Simulation summary

At the r2SCAN level, Cl1 I1 Li1 Na1 (space group #9) shows a static relative permittivity of 4.8.